Simulation summary

## D03 Fe3Co in Fm-3m, dilute Nb dopant
r2SCAN results
heat of solution of Nb: 0.53 eV
heat of solution of Nb at saturation: 0.57 eV
change of volume by one atom of Nb: 6.5 Å³

## Y2TiSnO7 in Imma
r2SCANh results
volume: 12 Å³ per atom

## HgZn3O4 in Pmn2_1, interstitial lithium (Li_i)
r2SCAN results
volume that one added Li atom takes up: 6.0 Å³
change of the cell's net moment with one Li atom added: 0.00 μB

## paracostibite (CoSbS)
r2SCAN+rVV10 results
density: 7.08 g/cm³
energy above competing phases: -25 meV/atom
cohesive energy: 4.00 eV/atom
experiment: density = 6.97 g/cm³ (pararammelsbergite type, 298 K, ordered, X-ray density)

## Ag2HgSiTe4 in I-42m, ruthenium at the silver position (RuAg)
r2SCAN+rVV10, against HSE06's band edges results
defect's donor level, below the conduction-band bottom: 0.27 eV
defect's deepest level, from the nearer band edge: 0.27 eV
peak of the defect's emission: 0.27 eV
defect's classical barrier to capture: 0.13 eV

## V2Cr2C3 in C2/m, (2 0 1) slab
r2SCAN results
surface energy: 2.1 J/m²

## Cs16Ag8Sc7AlBr48 in Fm-3m
HSEsol results
volume: 32 Å³ per atom

## CuAl2AsSe2 in I-4m2, (0 0 1) slab
r2SCAN+rVV10 results
semilocal electron affinity: 3.61 eV
semilocal ionisation energy: 4.83 eV

## HfZr7Mo16O64 in C2/m
HSE06 results
theoretical band gap: 4.5 eV

## SrGeO3 in P-1
r2SCAN results
formation energy: -2.5 eV per atom

## SnIrSe in Pbca, (0 0 1) slab, against: InP
band alignment in G0W0 (on r2SCAN's bands) results
remark: about 0.6 eV less on a face of like energy
ionisation energy by G0W0: 5.82 eV
electron affinity by G0W0: 4.72 eV
barrier for holes from InP by G0W0 at the most stable face: -0.17 eV
limiting barrier from InP by G0W0: -0.19 eV

## ThPt2 in I4/mmm
r2SCAN+rVV10 results
shear modulus: 70 GPa
Young's modulus: 184 GPa

## FeCo5 in Cmmm, (131) surface
r2SCAN results
work function: 5.1 eV

## SrMg3Cd8Zn4Te16 in I-4
HSEsol results
magnetic moment: 0.0 μB per atom

## olivine-type Ca2SiS4, (2 1 0) slab
r2SCAN+rVV10 results
surface energy: 0.8 J/m²

## Bi6SbO12 in R-3, (14-50) surface
r2SCAN results
remark: perhaps lowered by a distortion
surface energy: 0.4 J/m²